KI in Fm-3m, (001) surface, 10.8 Å film
functional: DFT (PBE)
E_vac − E_VBM: 5.7 eV
experiment: KI (Fm-3m): ionisation energy = 7.19 eV (photoelectric threshold)

AlGa₂In₃P₆ in No. 5, (100) slab, 12.0 Å thick layer
functional: DFT (PBEsol)
E_vac − E_VBM: 5.4 eV

IrNa₄O₄ in No. 87, (001) slab, 4.8 Å thick layer
functional: DFT (PBE)
E_vac − E_VBM: 3.6 eV

zinc-blende SiGe in F-43m, (110) surface, 7.9 Å film, hydrogen-capped
functional: DFT-LDA
E_vac − E_VBM: 4.6 eV

tungsten(IV) selenide (WSe₂), sheet
functional: r2SCAN meta-GGA
E_vac − E_VBM: 5.3 eV

Mo₃S₄Se₂, Va_Se⁰ in a sheet, 36 atoms per supercell
functional: HSE06 hybrid DFT
remark: doubtful
E_vac − E_VBM: 6.0 eV

ordered GaP₀.₅As₀.₅ in No. 156, (11-20) slab, 3.9 Å thick layer
functional: DFT (PBEsol)
E_vac − E_VBM: 5.7 eV

gold trisulfide (Au₂S₃) in No. 43, (010) slab, 10.6 Å thick layer
functional: r2SCAN meta-GGA
E_vac − E_VBM: 5.4 eV